First-principles data

Crystal & Case & Functional & Remark & Result \\
\hline
amorphous HfO2 with 6.7 OH per nm² & reaction O-H* + MoCl5 → O-MoCl4* + HCl at a full inhibitor layer of acetylacetone (enol) (bound by Hacac + OH* → C5H7O2* + H2O; 3.3 per nm²), 1.19 nm² cell & optB88-vdW//r²SCAN+rVV10 & not checked against measurements; from a constrained structure, not a true saddle; one patch of a glass that a learned potential made & transition-state energy (relative to the separated reactants) 0.07 eV; shift of the transition-state energy by the inhibitor (inhibited less uninhibited surface, each at its best site) 1.95 eV \\
bare (100) face of TiN & reaction Ru(tmm)(CO)3 → Ru(tmm)(CO)2* + CO* (Ru(tmm)(CO)3 = tricarbonyl(trimethylenemethane)ruthenium) at a full inhibitor layer of diethyl disulfide (bound by Et2S2 → 2 C2H5S*; 2.8 per nm²), 1.78 nm² cell, gas at 10 Pa & transition-state theory on rev-vdW-DF2//r²SCAN+rVV10 & not checked against measurements; its electronic state is in doubt; the product can fall back, so it assumes a further step that takes 1 s; with estimated vibrations & log10 of the net rate per site in s⁻¹, ignoring competing reactions (150 °C) -27.5; log10 of the net rate per site in s⁻¹, ignoring competing reactions (250 °C) -22.8; log10 of the net rate per site in s⁻¹, ignoring competing reactions (350 °C) -20.8 \\